Calculated properties

r2SCAN gives Se on the F site in trigonal yttrium oxyfluoride a Bader charge on Se for defect charge state q = +5 of 1.86 e, a Bader charge on Se for defect charge state q = +3 of 0.76 e, a Bader charge on Se for defect charge state q = +1 of -0.19 e and a Bader charge on Se for defect charge state q = -1 of -1.21 e.